Simulation summary

compound & symmetry & case & functional & remark & result \\
\hline
La$_5$Ir$_2$O$_{12}$ & #12 & substitutional tin impurity at the iridium site, on 1 of 4 sublattice sites & r2SCAN meta-GGA & doubtful: a missing or small moment may come from starting with too little spin, or none & DOS within ~0.4 eV of E$_F$ 0.310 states/eV per atom \\
(10$\bar{1}$0)-oriented La$_2$AsTe surface & #166 & 11.4 Å thick & r2SCAN meta-GGA & - & mean nearest-neighbour (NN) spacing 2.999 Å; distance between the top and bottom atomic planes of the slab 12.11 Å; minimum atomic pair distance r$_{min}$ 2.822 Å \\
RbInBiH & #160 & neutral bismuth-on-indium antisite defect, periodic cell with 32 atoms & GGA-PBEsol & - & calculated energy of the lowest unoccupied state relative to the highest occupied state 0.000 eV \\
GaS & C2/m & sheet, 3 layers & r2SCAN+D3(BJ) & - & effective mass of electrons 0.30 m_e \\